Simulation summary

anti-ReO3-type Na<sub>3</sub>N by WC → density of states within about 0.2 eV of the Fermi energy 0.706 states/eV per atom, Fermi velocity averaged over the Fermi surface 1.260 10⁵ m/s, Hill shear modulus 12.72 GPa, Hill-averaged Young's modulus 32.58 GPa, C11 61.21 GPa, C12 6.53 GPa
monoclinic Ga<sub>4</sub>AgNiPt<sub>2</sub> (space group Pm) by HSE12s → density of states within about 0.2 eV of the Fermi energy 0.229 states/eV per atom
monoclinic Zn<sub>2</sub>CuCdO<sub>4</sub> (space group P2/m) by DFT (PBEsol) → density of states within about 0.2 eV of the Fermi energy 0.460 states/eV per atom
orthorhombic Sn<sub>2</sub>IrMg (space group Cmcm) by DFT (r2SCAN) → density of states within about 0.2 eV of the Fermi energy 0.258 states/eV per atom